Calculated properties

Al3Ag (Pm-3m)
functional: DFT-PBE
atomic volume: 17.0 Å^3/atom